Computed values

[optB88-vdW//PBE0-D3(BJ)] the gas-phase reaction Al(CH3CH(CH2)CH3)2(iPr-amd) → Al(CH3CH(CH2)CH3)(iPr-amd)(CH3) + CH3CHCH2, iPr-amd: N,N'-diisopropylacetamidinate (remark: not checked against measurements): heat of reaction, ΔH, at 298 K = 75.7 kJ mol⁻¹
[ωB97M(2)//PBE0-D3(BJ)] the gas-phase reaction RhCl(PF3)2 + H2 → RhH(PF3)2 + HCl (remark: not checked against measurements): ΔrH(298 K) = 91.5 kJ mol⁻¹
[r2SCAN-D4//PBE0-D3(BJ)] gas-phase reaction Mo(CH2CHCH2)4 → Mo(CH2CHCH2)2(CH2CHCH) + CH3CHCH2 (remark: not checked against measurements): heat of reaction, ΔH, at 298 K = 145.0 kJ mol⁻¹
[PW6B95-D3(BJ)//ωB97X-D3(BJ)] the gas-phase oxidative addition Rh(C2H4)Cp + CH3OH → RhH(C2H4)(CH3O)Cp (remark: the same calculation in ωB97M-V missed its lab check on transition metals' reaction enthalpies): reaction enthalpy ΔH_r (298 K) = -21.7 kJ mol⁻¹
[PBE0-D3(BJ)//ωB97X-D3(BJ)] the gas-phase ligand exchange CuCl + SiH2I2 → CuI + SiH2ClI (remark: not checked against measurements): reaction enthalpy ΔH_r (298 K) = -54.9 kJ mol⁻¹
[rev-vdW-DF2//PBE0-D3(BJ)] gas-phase reaction CF3CHO → CF2CO + HF (remark: not checked against measurements): heat of reaction, ΔH, at 298 K = 172.9 kJ mol⁻¹
[r2SCAN-D4//PBE0-D3(BJ)] the gas-phase reaction TaI5 + SiH4 → TaHI4 + SiH3I (remark: not checked against measurements): ΔrH(298 K) = 25.9 kJ mol⁻¹
[CCSD(T)//PBE0-D3(BJ)] gas-phase reaction SiMe4 + H2O → SiMe3(OH) + CH4: ΔrH(298 K) = -103.1 kJ mol⁻¹
[PBE0-D3(BJ)] gas-phase reaction NbCl5 → NbCl4 + Cl (remark: not checked against measurements): heat of reaction, ΔH, at 298 K = 281.9 kJ mol⁻¹, entropy change on reaction at a temperature of 298 K and a pressure of 1 bar = 150 J/(mol K)
[PBE0-D3(BJ)] the gas-phase reaction W(OtBu)6 + H2O → W(OH)(OtBu)5 + tBuOH (remark: not checked against measurements): ΔrH(298 K) = -0.5 kJ mol⁻¹, reaction entropy at a temperature of 298 K and a pressure of 1 bar = 49 J/(mol K)
[ωB97M(2)//PBE0-D3(BJ)] gas-phase reaction Co(acac)3 → Co(acac)2 + acac, acac: acetylacetonate (remark: not checked against measurements): heat of reaction, ΔH, at 298 K = 255.8 kJ mol⁻¹
[r2SCAN-D4//PBE0-D3(BJ)] gas-phase reaction AlH2(CH3) → AlH(CH3) + H (remark: not checked against measurements): heat of reaction, ΔH, at 298 K = 338.2 kJ mol⁻¹